At the binary-encounter-Bethe (BEB) theory on Hartree-Fock orbitals with an ωB97M-V threshold level, gaseous InMe(NMe3) (name: methyl(trimethylamine)indium) (remark: not checked against measurements) shows a maximum total electron-impact ionization cross section of 18.2 Å² and an electron kinetic energy at the ionisation cross-section peak (E_peak) of 72 eV.

According to binary-encounter-Bethe (BEB) theory on Hartree-Fock orbitals with an ωB97M-V threshold, gaseous P(SH)2 (name: bis(sulfanyl)phosphorus) (remark: not checked against measurements) has a maximum total electron-impact ionization cross section of 11.6 Å² and an electron kinetic energy at the ionisation cross-section peak (E_peak) of 60 eV.

According to binary-encounter-Bethe (BEB) theory on Hartree-Fock orbitals with an ωB97M-V threshold, gaseous TeH(iPr) (name: hydrido(isopropyl)tellurium) (remark: not checked against measurements) has a maximum total electron-impact ionization cross section of 13.7 Å² and an electron kinetic energy at the ionisation cross-section peak (E_peak) of 64 eV.

According to binary-encounter-Bethe (BEB) theory on Hartree-Fock orbitals with an ωB97M-V threshold, gaseous Ga(OiPr)2 (name: diisopropoxogallium) (remark: not checked against measurements) has a maximum total electron-impact ionization cross section of 21.2 Å² and an electron kinetic energy at the ionisation cross-section peak (E_peak) of 82 eV.

According to binary-encounter-Bethe (BEB) theory on Hartree-Fock orbitals with an ωB97M-V threshold, gaseous SnFBr3 (name: tribromofluorotin) (remark: not checked against measurements) has a maximum total electron-impact ionization cross section of 14.6 Å² and an electron kinetic energy at the ionisation cross-section peak (E_peak) of 68 eV.

According to binary-encounter-Bethe (BEB) theory on Hartree-Fock orbitals with an ωB97M-V threshold, gaseous Te(vinyl) (name: vinyltellurium) (remark: not checked against measurements) has a maximum total electron-impact ionization cross section of 10.1 Å² and an electron kinetic energy at the ionisation cross-section peak (E_peak) of 59 eV.

According to binary-encounter-Bethe (BEB) theory on Hartree-Fock orbitals with an ωB97M-V threshold, gaseous PtBr (name: platinum monobromide) (remark: not checked against measurements; its ionization threshold is unsure; Hartree-Fock's electronic state may differ from DFT's) has a maximum total electron-impact ionization cross section of 10.8 Å² and an electron kinetic energy at the ionisation cross-section peak (E_peak) of 65 eV.

According to binary-encounter-Bethe (BEB) theory on Hartree-Fock orbitals with an ωB97M-V threshold, gaseous SeOF4 (name: tetrafluorooxoselenium) (remark: not checked against measurements) has a maximum total electron-impact ionization cross section of 7.35 Å² and an electron kinetic energy at the ionisation cross-section peak (E_peak) of 121 eV.

At the binary-encounter-Bethe (BEB) theory on Hartree-Fock orbitals with an ωB97M-V threshold level, gaseous Al(iPr)Cl2 (name: dichloro(isopropyl)aluminium) (remark: not checked against measurements) shows a maximum total electron-impact ionization cross section of 16.7 Å² and an electron kinetic energy at the ionisation cross-section peak (E_peak) of 71 eV.

At the binary-encounter-Bethe (BEB) theory on Hartree-Fock orbitals with an ωB97M-V threshold level, gaseous pyrrolidine shows a maximum total electron-impact ionization cross section of 12.4 Å².

At the binary-encounter-Bethe (BEB) theory on Hartree-Fock orbitals with an ωB97M-V threshold level, gaseous Si(SiH3)F3 (name: trifluoro(silyl)silane) (remark: not checked against measurements) shows a maximum total electron-impact ionization cross section of 8.60 Å² and an electron kinetic energy at the ionisation cross-section peak (E_peak) of 90 eV.

According to binary-encounter-Bethe (BEB) theory on Hartree-Fock orbitals with an ωB97M-V threshold, gaseous Hf(NEt2) (name: (diethylamido)hafnium) (remark: not checked against measurements; Hartree-Fock's electronic state may differ from DFT's) has a maximum total electron-impact ionization cross section of 19.1 Å² and an electron kinetic energy at the ionisation cross-section peak (E_peak) of 65 eV.

At the binary-encounter-Bethe (BEB) theory on Hartree-Fock orbitals with an ωB97M-V threshold level, gaseous B(vinyl) (name: vinylboron) (remark: not checked against measurements) shows a maximum total electron-impact ionization cross section of 7.00 Å² and an electron kinetic energy at the ionisation cross-section peak (E_peak) of 67 eV.

According to binary-encounter-Bethe (BEB) theory on Hartree-Fock orbitals with an ωB97M-V threshold, gaseous GaHCl (name: chlorohydridogallium) (remark: not checked against measurements) has a maximum total electron-impact ionization cross section of 6.81 Å² and an electron kinetic energy at the ionisation cross-section peak (E_peak) of 67 eV.

According to binary-encounter-Bethe (BEB) theory on Hartree-Fock orbitals with an ωB97M-V threshold, gaseous P(SiH3)3 (name: tris(silyl)phosphine) (remark: not checked against measurements) has a maximum total electron-impact ionization cross section of 16.5 Å² and an electron kinetic energy at the ionisation cross-section peak (E_peak) of 60 eV.

At the binary-encounter-Bethe (BEB) theory on Hartree-Fock orbitals with an ωB97M-V threshold level, gaseous GeHEt (name: ethylhydridogermanium) (remark: not checked against measurements) shows a maximum total electron-impact ionization cross section of 10.0 Å² and an electron kinetic energy at the ionisation cross-section peak (E_peak) of 63 eV.

At the binary-encounter-Bethe (BEB) theory on Hartree-Fock orbitals with an ωB97M-V threshold level, gaseous InMe(O2CH) (name: (formato)(methyl)indium) (remark: not checked against measurements) shows a maximum total electron-impact ionization cross section of 11.2 Å² and an electron kinetic energy at the ionisation cross-section peak (E_peak) of 86 eV.

According to binary-encounter-Bethe (BEB) theory on Hartree-Fock orbitals with an ωB97M-V threshold, gaseous TaCl4(OSiH3) (name: tetrachloro(siloxo)tantalum) (remark: not checked against measurements; Hartree-Fock's electronic state may differ from DFT's) has a maximum total electron-impact ionization cross section of 20.3 Å² and an electron kinetic energy at the ionisation cross-section peak (E_peak) of 74 eV.

According to binary-encounter-Bethe (BEB) theory on Hartree-Fock orbitals with an ωB97M-V threshold, gaseous Hf(SiH3)Cl3 (name: trichloro(silyl)hafnium) (remark: not checked against measurements; Hartree-Fock's electronic state may differ from DFT's) has a maximum total electron-impact ionization cross section of 16.8 Å² and an electron kinetic energy at the ionisation cross-section peak (E_peak) of 68 eV.

According to binary-encounter-Bethe (BEB) theory on Hartree-Fock orbitals with an ωB97M-V threshold, gaseous Ti(C5Me5)(OMe)3 (name: trimethoxo(pentamethylcyclopentadienyl)titanium) (remark: not checked against measurements; Hartree-Fock's electronic state may differ from DFT's) has a maximum total electron-impact ionization cross section of 39.4 Å² and an electron kinetic energy at the ionisation cross-section peak (E_peak) of 80 eV.

At the binary-encounter-Bethe (BEB) theory on Hartree-Fock orbitals with an ωB97M-V threshold level, gaseous ScEtCl2 (name: dichloro(ethyl)scandium) (remark: not checked against measurements; Hartree-Fock's electronic state may differ from DFT's) shows a maximum total electron-impact ionization cross section of 14.9 Å² and an electron kinetic energy at the ionisation cross-section peak (E_peak) of 72 eV.

At the binary-encounter-Bethe (BEB) theory on Hartree-Fock orbitals with an ωB97M-V threshold level, gaseous HCOCl (name: formyl chloride) shows a maximum total electron-impact ionization cross section of 6.16 Å².

At the binary-encounter-Bethe (BEB) theory on Hartree-Fock orbitals with an ωB97M-V threshold level, gaseous IrH (name: iridium monohydride) (remark: not checked against measurements; Hartree-Fock's electronic state may differ from DFT's) shows a maximum total electron-impact ionization cross section of 7.49 Å² and an electron kinetic energy at the ionisation cross-section peak (E_peak) of 64 eV.

At the binary-encounter-Bethe (BEB) theory on Hartree-Fock orbitals with an ωB97M-V threshold level, gaseous In(hfac) (name: (hexafluoroacetylacetonato)indium) (remark: not checked against measurements) shows a maximum total electron-impact ionization cross section of 18.6 Å² and an electron kinetic energy at the ionisation cross-section peak (E_peak) of 108 eV.